DFT results

compound & system & theory & remark & stable charge state q for E_F = E_V (Si) [e] & stable defect charge at the n-type limit of the Si gap (E_F = E_CBM) [e] \\
\hline
V_Si plus added H close to the interface between Si₄O₅N₂ and Si(001) & z = 1.0 Å into Si, with z = 0 at interface 1 & r²SCAN & one site in one model; shallow levels aren't counted; the passivant doesn't stay bonded at the defect; the defect moves or rebonds away from this site & 1 & -1 \\
H-decorated S_Si near the (001) Si–SiO₂ interface & z = 4.0 Å into Si, with z = 0 at interface 1 & TASK & one site in one model; shallow levels aren't counted & 1 & 0.00 \\